Calculated properties

According to r²SCAN+rVV10 with HSE06 band edges, an YPO₄(100) [I4₁/amd]/GdVO₄(100) [I4₁/amd] stack (remark: 4f levels left out) has a hole barrier from YPO₄ into GdVO₄ of 0.0453 eV and an electron barrier from GdVO₄ into YPO₄ of 3.46 eV.